La4BiSe3 (space group I4/mmm, tetragonal) by r2SCAN+rVV10 -> λ at the reflectance dip 720 nm, R_min at the reflectivity dip 13 %
C8H14N2O5 (space group Cc, monoclinic) by r2SCAN + spin-orbit coupling -> valence-band spin-splitting energy 0.00 meV, conduction-band spin splitting 0.00 meV
half-Heusler LiAlSn by r2SCAN shifted to the HSE06 gap -> coefficient of direct absorption for 589 nm light 34 per μm, photovoltaic efficiency limit of a 0.5 μm film from direct optical transitions 3.8 %
FeRh3Al4 (space group P4/mmm) by r²SCAN -> shear modulus G 111 GPa, E 279 GPa, Poisson's coefficient ν 0.25, mass per unit volume 7.58 g/cm3, bulk modulus under hydrostatic loading 189 GPa, elastic anisotropy (universal index) 0.07
Y3IrPd2In3 (space group P-62m, hexagonal) by r²SCAN -> C11 138 GPa, C12 86.8 GPa, C13 89.4 GPa, C33 107 GPa, C44 39.8 GPa
Sc4SiN2S (space group P-6m2) by r²SCAN -> color coordinate L* 73, color coordinate a* -1, CIELAB b* 6, metric chroma C*ab 6
C8H16HgN6S2 (space group C2/c, monoclinic) by r2SCAN + spin-orbit coupling -> r2SCAN+SOC band gap 3.85 eV
K2PbUSe4 (space group P2/m) by r2SCAN+rVV10 -> average electron effective mass 5.60 m_0